Computed values

| compound | symmetry | functional | remark | energy of mixing ΔE_mix (reference states: HfN and ZrN, both in space group Fm-3m) [meV/atom] |
|---|---|---|---|---|
| HfZrN2 | P4/mmm | PBE | doubtful: it includes the strain energy of another functional's geometry | -0.328 |